DFT results

PBEsol predicts that potassium yttrium cobalt oxide (KYCo₂O₆) (space group P4/mmm, tetragonal) has an enthalpy of formation of -1.68 eV/atom.
rev-vdW-DF2 predicts that SnGe₃Se₃Te (space group Pm, monoclinic) has an enthalpy of formation of -0.24 eV/atom.